First-principles data

* monoclinic O₂SnZn (space group P2₁/m): PBE+D3(BJ) enthalpy of formation -1.2 eV/atom
* ZB AsGa: RPBE+D3 enthalpy of formation -0.4 eV/atom [experiment: formation enthalpy -71 kJ/mol (298 K)]
* SiGe5N8 (space group Pm): PBEsol (remark: doubtful) enthalpy of formation -0.3 eV/atom
* rutile HfO₂: LAK (remark: doubtful: it includes the strain energy of another functional's geometry) enthalpy of formation -3.9 eV/atom [experiment: HfO2 (phase not stated): formation enthalpy -1118 kJ/mol (298 K)]
* monoclinic AlCN₂Ta₂ (space group Pm): r2SCAN enthalpy of formation -0.6 eV/atom
* RbAlF4 (space group P4/mmm): PET-MAD-S 1.6 (machine-learned potential) enthalpy of formation -3.7 eV/atom
* orthorhombic NbO₄V (space group Cmmm): BLYP enthalpy of formation -2.7 eV/atom
* Pb2ZrTiO6 (space group Fm-3m): PBEsol enthalpy of formation -2.4 eV/atom
* tetragonal O₆SnSrTi₂ (space group P4/mmm): SCAN enthalpy of formation -3.0 eV/atom
* Hf2S3Se, sheet: PBEsol+SOC (remark: doubtful: it includes the strain energy of another functional's geometry) enthalpy of formation -1.5 eV/atom
* rhombohedral C₂HfTa (space group R3̄m): r2SCAN (remark: doubtful: it includes the strain energy of another functional's geometry) enthalpy of formation -1.0 eV/atom
* tetragonal CoFe₄Ni₃ (space group P4mm): PBEsol enthalpy of formation 0.0 eV/atom